DFT results

Calculations on Al at the Σ13 (31-40)[0001] STGB in hcp Ru (areal solute density 1/0.83 nm⁻²) with RPBE (remark: the same calculation in r2SCAN missed its lab check) yield a segregation energy from a substitutional site in bulk Ru (negative if bound) (most stable site) of -0.69 eV.